DFT results

Formula	Space group	Case	Theory	Remark	Work function [eV]
Zr₃MnAl₃Si₂(10-10) surface	#189	17.0 Å film	HSE	-	3.61
MoPd₃(100) surface	#139	7.7 Å film	r²SCAN+rVV10	-	5.01
In₃SeF₇	-	Va_F[0] defect (site 1 of 3) in a sheet, 33-atom cell	N12	doubtful	4.23
ordered Hf₀.₅Zr₀.₅N(010) surface	#59	6.8 Å film	GGA-PBEsol	-	2.26
MgAuIn	-	(110) film, about 9 Å thick, with Cu for the outermost Au	HSE	-	3.89
ZrTiN(010) surface	#59	10.3 Å film	HISS	-	2.99
BaMgZnGa₂(100) surface	#119	9.1 Å film	r²SCAN	-	3.32
Ca3PdCu	P21/m	(010) surface, 4.2 Å film	GGA-PBEsol	-	2.73
TaV2Co5	I4/mmm	(100) surface, 9.0 Å film	GGA-PBEsol	-	4.61
NiFe(100) surface	#129	7.3 Å film	GGA-PBEsol	-	4.35
VRh₂Ga(110) surface	#123	5.9 Å film	r²SCAN+SOC	-	4.63
ScZr2Co	Pnma	(110) surface, 7.6 Å film	r²SCAN+rVV10	-	3.88